Within PET-OMAD-S (machine-learned potential), La6ZrNbBi10 (space group P-31m) is found to have a bulk modulus of 54 GPa.

Within PBEsol, Al1 Cd1 Pd2 Sr1 (space group I-4m2, no. 119) is found to have a bulk modulus of 78 GPa.

Al1 Cu14 Mn1 (space group P4/mmm, no. 123) was studied in SevenNet-l3i5 (machine-learned potential), where its bulk modulus equals 149 GPa.

Within PBEsol, hcp cobalt metal (space group P63/mmc, no. 194) is found to have a bulk modulus of 247 GPa. Experiment gives it a bulk modulus of 199 GPa.

Within PBEsol, C4 Hf1 Si1 Ta2 (space group P3m1, no. 156) (in the unit cell of Ta2TiSiC4) is found to have a bulk modulus of 229 GPa.

Al1 Ga1 Se4 Sr1 (space group P4/nbm, no. 125) was studied in MACE-MPA-0 (machine-learned potential), where its bulk modulus equals 31 GPa.

As4 Cd1 Ga2 Ge1 (space group I-42m, no. 121) (in the unit cell of CdGa2SnAs4) was studied in PBEsol, where its bulk modulus equals 50 GPa.

Within MACE-MPA-0 (machine-learned potential), SrCd2Bi2 (space group P-3m1) is found to have a bulk modulus of 30 GPa.

Within r2SCAN, CdSiO3 (cadmium metasilicate) (space group R-3c, no. 167) is found to have a bulk modulus of 258 GPa.

Within EAM (force field), Co1 Ni2 Ta1 (space group Pmmn, no. 59) is found to have a bulk modulus of 209 GPa.

Within r2SCAN, Ir7 Mo1 (space group P-6m2, no. 187) (in the unit cell of MoCo7) is found to have a bulk modulus of 1079 GPa.

Mo1 N4 Na2 Si1 (space group I-4, no. 82) was studied in HSE06, where its bulk modulus equals 84 GPa.

Within r2SCAN, Ni3Mn3Ga2 (space group Pmmm) (remark: not the ground state; doubtful) is found to have a bulk modulus of 142 GPa.

Ba1 O6 Sc1 Sr1 Ti1 (space group F-43m, no. 216) was studied in r2SCAN, where its bulk modulus equals 155 GPa.

As1 In6 P2 Sb3 (space group P3m1, no. 156) was studied in PBEsol, where its bulk modulus equals 50 GPa.

Mg4 S1 Se2 Te1 (space group Aem2, no. 39) was studied in PET-OMat-S (machine-learned potential), where its bulk modulus equals 44 GPa.

Al4Ge4Te3S (space group Pm) was studied in PET-OMat-S+D3(BJ) (machine-learned potential), where its bulk modulus equals 26 GPa.

Ca3 Ge4 In2 (space group C2/m, no. 12) was studied in PET-OMAD-S (machine-learned potential), where its bulk modulus equals 48 GPa.

Pt2PdNi3 (space group P2/m) was studied in EAM (force field), where its bulk modulus equals 204 GPa.

Ag4 Ba2 Bi1 Ca2 Sb3 (space group Cm, no. 8) was studied in PET-MAD-S 1.6 (machine-learned potential), where its bulk modulus equals 43 GPa.

Within PET-OMat-S (machine-learned potential), Co6 Fe1 Pt7 (space group C2/m, no. 12) is found to have a bulk modulus of 137 GPa.

FeVAs2O8F2 (space group P-1) was studied in PET-OMat-S (machine-learned potential), where its bulk modulus equals 51 GPa.

O1 Sc2 Zn1 (space group R-3m, no. 166) (in the unit cell of MgSc2O) was studied in HSE06, where its bulk modulus equals 56 GPa.

Mg6STe5 (space group P3m1) was studied in PBEsol, where its bulk modulus equals 38 GPa.